First-principles data

When a recoiling B atom in BN (hexagonal BN structure, bonded to 3 N, 192-atom cell at 0 K, at r2SCAN+rVV10's lattice, kicked along [0.82 0.18 -1 0.92], 69° from pointing at a bonded neighbour, on a line that passes 0.7 Å from the B atom 4.3 Å ahead) is calculated with r²SCAN molecular dynamics (remark: not checked against measurements; run without spin, though a magnetic state lies lower), the energy stored in the relaxed damage (after a recoil of 35.7 eV) is 15.69 eV.

We ran HSE06 on r²SCAN geometries on a lattice S atom given an initial recoil energy in tungsten disulphide (2H polytype, bonded to 3 W, 150-atom supercell at 0 K, r2SCAN+rVV10 lattice, recoil along [0.8 -1 0.2 -0.14], 60° off a bond direction, passing 1.4 Å from the S atom 2.8 Å ahead, single trajectory at 14.3 eV recoil) (remark: not checked against measurements) and found that its energy stored in the relaxed damage is 6.57 eV.

We ran r²SCAN on a recoiling Si atom in SiGe [F-43m] (bonded to 4 Ge, 144-atom cell at 0 K, kicked along [-1 0.15 0.55], 46° from pointing at a bonded neighbour, on a line that passes 1.1 Å from the Ge atom 4.5 Å ahead, one trajectory after a recoil of 29.7 eV) (remark: not checked against measurements) and found that its energy stored in the relaxed damage is 2.95 eV.

When a lattice Mo atom given an initial recoil energy in molybdenum(IV) sulfide (2H, PKA with 6 S neighbours, 150 atoms, T = 0 K, r2SCAN+rVV10 lattice, direction [-0.32 1 -0.68 -0.47], 16° from the closest bond vector, passing 0.7 Å from the S atom 2.3 Å ahead, one run with E_PKA = 22.6 eV) is calculated with r²SCAN (remark: not checked against measurements), the energy stored in the relaxed damage is 6.01 eV.

When a lattice As atom given an initial recoil energy in aluminium arsenide [F-43m] (144-atom simulation box at 0 K, one trajectory at recoil energy 18.8 eV, 4 bonded Al neighbours, knock-on along [0.32 -0.48 1] at 26° to the direction towards one of them, Al atom 2.2 Å forward along the recoil axis and 1.1 Å off it) is calculated with RPBE on r²SCAN geometries (remark: not checked against measurements), the energy stored in the relaxed damage is 4.70 eV.

We ran HSE06 on r²SCAN geometries on a lattice Ga atom given an initial recoil energy in gallium(III) antimonide [F-43m] (PKA coordinated by 4 Sb, 144-atom supercell, 0 K, recoil about 3° off [110] and 38° from the direction to a bonded neighbor, impact parameter 0.2 Å with the Ga atom 4.3 Å ahead, single trajectory, PKA energy 8.29 eV) (remark: not checked against measurements) and found that its energy stored in the relaxed damage is 4.65 eV.

When a lattice Te atom given an initial recoil energy in antimony tritelluride (tetradymite structure, primary knock-on with 6 Sb bonds, 140 atoms at 0 K, r2SCAN+rVV10 cell, initial momentum along [0.09 0.91 -1 -0.23], 41° from the nearest bonded neighbour, 0.9 Å impact parameter on the Te atom 4.3 Å ahead, recoil energy 17.2 eV, single run) is calculated with RPBE on r²SCAN geometries (remark: not checked against measurements), the energy stored in the relaxed damage is 3.39 eV.

We ran PBEsol on r²SCAN geometries on a recoiling Ga atom in GaN [P63mc] (wurtzite structure, bonded to 4 N, 192-atom cell at 0 K, kicked about 3° off [000-1], 69° from pointing at a bonded neighbour, on a line that passes 0.2 Å from the N atom 3.2 Å ahead, one trajectory after a recoil of 51.4 eV) (remark: not checked against measurements) and found that its energy stored in the relaxed damage is 5.84 eV.